Simulation summary

- Nb2SC (space group No. 44): PET-MAD-S 1.6 (machine-learned potential) VRH shear modulus G 129.2 GPa, VRH-averaged elastic modulus E 317.5 GPa